First-principles data

[PBEsol] Al2InGaO6 in R3, -1.6% uniaxial strain along [11-20]: electron effective mass = 0.31 m0
[PBE] Ca1 O7 Zn6 in Imm2: electron effective mass = 0.20 m0
[PBEsol] ordered Ga0.6Al0.4Sb in R3m, -1.5% uniaxial strain parallel to [1-100] (remark: doubtful: the gap is so narrow that the bands may be inverted): electron effective mass = 0.03 m0
[r2SCAN] O6 Sb2 W1 in Aea2, +1% biaxial strain parallel to (010) (remark: doubtful): electron effective mass = 1.70 m0